DFT-PBEsol gives tetragonal Ba3ZrNb2O9 [P4/mmm, no. 123] (lattice parameters set to Ba3ZrTi2O9 values) a nearest-neighbor distance averaged over all atoms of 2.188 Å and an average distance from the Nb site to its 6 nearest neighbors of 2.022 Å.
DFT-PBEsol gives hexagonal VMoN2 [P-6m2, no. 187] (lattice parameters set to TiMoN2 values) a nearest-neighbor distance averaged over all atoms of 2.130 Å and an average distance from the V site to its 6 nearest neighbors of 2.116 Å.
DFT (r2SCAN) predicts that orthorhombic In2AlAs2Sb [Imm2, no. 44] (under uniaxial strain of +2.4% in the [001] direction, other dimensions fixed) has a nearest-neighbor distance averaged over all atoms of 2.627 Å, a shortest bond length from Al to its first coordination sphere of 2.541 Å and a longest Al–neighbour distance in the first coordination sphere of 2.676 Å.
rev-vdW-DF2 predicts that orthorhombic BN [Fmm2, no. 42] (under uniaxial strain of -3% in the [001] direction, other dimensions fixed) has a nearest-neighbor distance averaged over all atoms of 1.416 Å, a shortest bond length from N to its first coordination sphere of 1.416 Å and a longest N–neighbour distance in the first coordination sphere of 1.434 Å.
DFT-PBE gives orthorhombic tridymite (SiO2) [C222_1, no. 20] (+2% biaxial strain in (001), no Poisson relaxation) a nearest-neighbor distance averaged over all atoms of 1.621 Å, a shortest bond length from Si to its first coordination sphere of 1.615 Å and a longest Si–neighbour distance in the first coordination sphere of 1.626 Å.
DFT-PBE gives trigonal Al2Cu [P-3m1, no. 164] (+2.4% biaxial strain in (0001), no Poisson relaxation) a nearest-neighbor distance averaged over all atoms of 2.597 Å, a shortest bond length from Cu to its first coordination sphere of 2.597 Å and a longest Cu–neighbour distance in the first coordination sphere of 2.928 Å.
DFT-PBEsol gives tetragonal LaNaOS [P4/nmm, no. 129] (lattice parameters set to LaAgOS values) a nearest-neighbor distance averaged over all atoms of 2.497 Å and an average distance from the Na site to its 8 nearest neighbors of 2.753 Å.
DFT (r2SCAN) predicts that KBaZrNbO6 [F-43m] (on the lattice of KBaTiNbO6) has a nearest-neighbor distance averaged over all atoms of 2.136 Å and an average distance from the Zr site to its 6 nearest neighbors of 2.045 Å.